First-principles data

Crystal, Symmetry, System, Theory, Remark, Result
CsLiFeS2, Cmme, "As substituting for S, 1 in 12", PBEsol, "doubtful: the cells may be in different spin or electronic states, so their differences needn't come from the stated change", substitution energy E_sub 1.87 eV
MgCd2S2Te, P3m1, "neutral Cd vacancy (next to 4 S), 24-atom cell", HSE06, -, calculated largest gap near E_F 1.872 eV; calculated electronic gap between occupied and empty levels 0.000 eV
cubic CoNiAs(110), No. 216, thickness t = 5.7 Å, r2SCAN, -, avg. NN distance r_NN 2.273 Å; extent of the slab's atomic coordinates along the surface normal 3.930 Å; minimum atomic pair distance r_min 2.244 Å
rhombohedral CuGePS(112̄0), No. 160, thickness t = 9.3 Å, r2SCAN, -, electron affinity χ 4.79 eV
monoclinic Fe₂PtCo₆, No. 12, -, PBEsol, -, mean bond length at the Co site for 12-fold coordination 2.500 Å
tetragonal Mg₂Ru₂P, No. 127, -, HSE06, doubtful: it includes the strain energy of another functional's geometry, formation energy -0.54 eV/atom
Ta3Mo2Fe, P4/mmm, "(110) surface, 4.5 Å film", r2SCAN, -, density of states within about 0.2 eV of the Fermi energy 0.941 states/eV per atom; spin polarisation near the Fermi level -25.42 %; maximum spin magnetic moment on a single atom 2.424 μB
triclinic LaO₂(100), No. 2, thickness t = 8.8 Å, rMS-RPBEl, -, density of states within about 0.2 eV of the Fermi energy 0.626 states/eV per atom